Task: estimate the PET-MAD-S 1.6 (machine-learned potential) result for Cd4ZnS4Se (space group R3m).
Answer: cell volume per atom 24.8 A^3/atom

Task: estimate the r2SCAN+SOC result for Ga substituting for B in V5BGe3 (space group P63/mcm) (1 in 4).
Answer: average DOS within approximately ±0.4 eV of the Fermi level 0.705 states/eV per atom

Task: estimate the HISS result for the (100) surface of SrAg3Ga (space group I4mm) (9.4 Å film).
Answer: computed energy gap 0.00 eV

Q: What does GLLB-SC give for a neutral Ge-on-C antisite (site 2 of 4) in SiGe3C4 (space group Cm) (32-atom cell)?
A: The computed largest energy gap near the Fermi level is 1.903 eV and the computed electronic gap between occupied and empty levels is 1.903 eV.

Q: What does HSE06 give for the (100) surface of trirutile-type Li2GeF6 (slab thickness = 9.2 Å)?
A: The electron affinity (EA) is 3.83 eV.

Q: What does r2SCAN give for the point defect Al_Ga (site 2 of 2) in monoclinic InGa3As2Sb2 (space group C2, monoclinic) (1 out of 12)?
A: The substitution energy E_sub is -0.22 eV.

Task: estimate the HSE06 result for the point defect Va_Ti (q = 0) (next to 8 Ti and 4 Zn) in tetragonal Ti4Zn (space group I4/mmm, tetragonal) (Ti-rich environment, 25 atoms per supercell) (remark: doubtful: it includes the strain energy of another functional's geometry).
Answer: E_f 1.97 eV

Task: estimate the r2SCAN+rVV10 result for the point defect Cd_Pt in 1T-PtSe2 (space group P-3m1, trigonal) (1 out of 9) (remark: doubtful: it includes the strain energy of another functional's geometry).
Answer: substitution energy E_sub 0.79 eV

Task: estimate the HSE06 result for the (010) surface of orthorhombic CaNiAl (space group Pbcm, orthorhombic) (slab thickness = 11.2 Å).
Answer: computed energy gap 0.00 eV

Q: What does r2SCAN give for a neutral Ru vacancy (site 1 of 2) in Ru2Ni3CuAl6 (space group P4mm) (48-atom cell)?
A: The mean outward relaxation of the nearest neighbours around the defect is -0.011 Å and the maximum host-atom displacement is 0.042 Å.

Task: estimate the HSE06 result for orthorhombic LuScPd2 (space group Immm, orthorhombic).
Answer: cell volume per atom 19.2 A^3/atom

Task: estimate the r2SCAN result for CsNaCd2Sb2 (space group P-3m1).
Answer: average DOS within approximately ±0.4 eV of the Fermi level 0.110 states/eV per atom